With PBEsol, we obtain for neutral Luᵢ in LuBa₂Cu₃O₆ (P4/mmm, tetragonal) (supercell size: 48 atoms, reference: pure elements) a formation energy of -0.67 eV.